Simulation summary

Compound & Case & Theory & Remark & Precursor-state adsorption energy before reaction (negative = bound) [eV] & Reaction energy ΔE, separated reactants → separated products [eV] & E(adsorbed products) − E(separated reactants), before desorption [eV] & Desorption energy of the volatile product [eV] \\
\hline
hydroxylated α-cristobalite SiO2(101) with 4.9 single silanols per nm² & reaction O-Mn(C5H5)* + H2O → O-Mn(OH)* + CpH (co-reactant's ligand exchange; following O-H* + MnCp2 → O-Mn(C5H5)* + CpH; the grafted Mn is bonded to one O and one OH of the surface), 1.63 nm² cell & RPBE//r2SCAN+rVV10 & not checked against measurements; the reference surface isn't in its lowest form; the reference surface relaxed to a lower form & -0.28 & -0.08 & -0.33 & 0.25 \\